| formula | case | method | remark | log10 of the binding constant at 25 °C |
|---|---|---|---|---|
| aqueous equilibrium [Ag(C2H4NO2)(H2O)2] + C2H4NO2⁻ ⇌ [Ag(C2H4NO2)2]⁻ + 2 H2O | ligand, in any protonation state: glycinate | r2SCAN-D4/SMD//B3LYP-D4 with 12 explicit outer waters | the same calculation in ωB97M-V/SMD missed its lab check; the method's mean absolute error on like measurements is 2.9 log units | 6.3 |
| aqueous-phase complex formation step [CoI(H2O)5]⁺ + I⁻ ⇄ [CoI2(H2O)4] + H2O | - | ωB97M-V/C-PCM//B3LYP-D4 with no outer waters | the same calculation in ωB97M-V/SMD missed its lab check | 0.7 |
| aqueous-phase conversion of [Rh(H2O)6]³⁺ to [Rh(C5H7O2)(H2O)4]²⁺ by uptake of C5H7O2⁻ and loss of 2 H2O | ligand, in any protonation state: acetylacetonate | PBE0-D3(BJ)/SMD//B3LYP-D4 with 12 explicit outer waters | the same calculation in ωB97M-V/SMD missed its lab check; the method's mean absolute error on like measurements is 3.3 log units | 19.0 |
| formation of [Bi(C2H3O2)2(H2O)5]⁺ from [Bi(C2H3O2)(H2O)6]²⁺ and C2H3O2⁻ with release of H2O in aqueous solution | ligand, in any protonation state: acetate | PBE0-D3(BJ)/SMD//B3LYP-D4 with 12 explicit outer waters | the same calculation in ωB97M-V/SMD missed its lab check; the method's mean absolute error on like measurements is 3.3 log units; a structure keeps a stray imaginary mode | 4.0 |
| conversion of aqueous [Sn(NO3)(H2O)3]⁺ and NO3⁻ into dissolved [Sn(NO3)2(H2O)2] plus H2O | ligand, in any protonation state: nitrate | LC-ωPBE-D3(BJ)/SMD//B3LYP-D4 with no outer waters | the same calculation in ωB97M-V/SMD missed its lab check; the method's mean absolute error on like measurements is 10.4 log units | 0.9 |
| [Pt(C2H7NO)(H2O)2]²⁺ + C2H7NO = [Pt(C2H7NO)2]²⁺ + 2 H2O (aqueous) | ligand, in any protonation state: ethanolamine | PBE0-D3(BJ)/SMD//B3LYP-D4 with 12 explicit outer waters | the same calculation in ωB97M-V/SMD missed its lab check; the method's mean absolute error on like measurements is 3.3 log units | 12.0 |
| complex formation equilibrium C6H5N3 + [Zn(C6H5N3)(H2O)5]²⁺ ⇌ [Zn(C6H5N3)2(H2O)4]²⁺ + H2O in aqueous medium | ligand, in any protonation state: benzotriazole | PBE0-D3(BJ)/SMD//B3LYP-D4 with no outer waters | the same calculation in ωB97M-V/SMD missed its lab check; the method's mean absolute error on like measurements is 10.0 log units | 1.2 |
| aqueous-phase displacement of H2O from the [GaBr(H2O)5]²⁺ ion by Br⁻ to form [GaBr2(H2O)4]⁺ | - | ωB97M-V/SMD//B3LYP-D4 with 12 explicit outer waters plus a DLPNO-CCSD(T) correction found without them | the same calculation in ωB97M-V/SMD missed its lab check; the method's mean absolute error on like measurements is 2.3 log units | -3.5 |